Q: What does r²SCAN+U give for Co35BO35N in Pm?
A: The shear modulus of elasticity is 37 GPa and the E is 104 GPa.

Task: estimate the r²SCAN result for Co3Sc2Si in P63/mmc.
Answer: crystal density 5.91 g/cm³, ΔE vs. competing phases 14 meV per atom, atomisation energy per atom 4.98 eV per atom and density of states at the Fermi level 0.68 per eV per atom